First-principles data

Formula  Space group  Functional  Remark  Cell volume per atom [Å3/atom]
MnFe5CoGe  Pm  r2SCAN  doubtful  12.0